Computed values

Task: estimate the r²SCAN+rVV10 result for Rb₂TiIBr₅ (space group I4mm).
Answer: DOS effective mass m_d* of the conduction band 7.0 mₑ, effective DOS N_c (T = 300 K) 4.6e+20 cm^-3, energy offset of the second conduction band from the first 0.00 eV, effective mass of holes 1.1 mₑ, m_h* (DOS) 2.4 mₑ and VB effective density of states at room temperature 9.4e+19 cm^-3

Task: estimate the r²SCAN result for ZnV₄S₈ (zinc vanadium sulfide) (space group F4̄3m).
Answer: DOS effective mass m_d* of the conduction band 0.73 mₑ, effective DOS N_c (T = 300 K) 1.6e+19 cm^-3, separation between the lowest conduction band and the next one of the same spin 0.00 eV, ΔE from CBM to opposite-spin CBM 0.19 eV, effective mass of holes 4.5 mₑ and m_h* (DOS) 12 mₑ

Task: estimate the r²SCAN+rVV10 result for K4ScPu3Te8 (space group R-3m).
Answer: DOS effective mass m_d* of the conduction band 15 mₑ, effective DOS N_c (T = 300 K) 1.5e+21 cm^-3, separation between the lowest conduction band and the next one of the same spin 0.00 eV, ΔE from CBM to opposite-spin CBM 0.70 eV, m_h* (DOS) 13 mₑ and VB effective density of states at room temperature 1.1e+21 cm^-3

Q: What does r²SCAN give for RbScSn₂F₈ (rubidium scandium tin fluoride) (space group P1̄)?
A: The DOS effective mass m_d* of the conduction band is 1.0 mₑ, the effective DOS N_c (T = 300 K) is 2.5e+19 cm^-3, the energy offset of the second conduction band from the first is 1.05 eV, the effective mass of holes is 1.4 mₑ, the m_h* (DOS) is 1.8 mₑ and the VB effective density of states at room temperature is 6e+19 cm^-3.